Simulation summary

Calculations on the rhombohedral Li₃YNi₈(01-12) surface (R3m, rhombohedral) with r2SCAN meta-GGA yield a surface energy of 1.63 J/m2.
With r²SCAN+D4, we obtain for the (110) surface of AgCdBr3 (P21) a surface energy of 0.20 J/m2.
Calculations on the monoclinic Tl₈Ti₈W₇TeO₄₀F₈(010) surface (C2, monoclinic) with r2SCAN meta-GGA (remark: may be polar) yield a surface energy of 0.69 J/m2.
Calculations on the monoclinic Y₆C₂N(20-1) surface (C2/m, monoclinic) with r²SCAN+D4 yield a surface energy of 0.94 J/m2.
With r²SCAN+rVV10, we obtain for the rhombohedral Ge₃Te₄(01-15) surface (R-3m, rhombohedral) a surface energy of 0.36 J/m2.
With r2SCAN meta-GGA, we obtain for the (10-10) surface of Zr5CuBi3 (P63/mcm) a surface energy of 1.03 J/m2.
Calculations on the tetragonal Zr₃As(101) surface (P4₂/n, tetragonal) with r²SCAN+rVV10 yield a surface energy of 2.00 J/m2.
Calculations on the (310) surface of Gd2HgS4 (Fd-3m) with r2SCAN meta-GGA yield a surface energy of 0.64 J/m2.
Calculations on the monoclinic BiGa₇Se₂₀(20-1) surface (Cm, monoclinic) with r²SCAN+rVV10 yield a surface energy of 0.14 J/m2.
With r2SCAN meta-GGA, we obtain for the cubic Gd₃Ga₅O₁₂(110) surface (Ia-3d, cubic) a surface energy of 1.87 J/m2.
Calculations on the triclinic Pd₁₃B₂(03-2) surface (P-1, triclinic) with RPBE yield a surface energy of 1.26 J/m2.
Calculations on the rhombohedral MgScAlO₄(11-20) surface (R3m, rhombohedral) with r2SCAN meta-GGA yield a surface energy of 1.42 J/m2.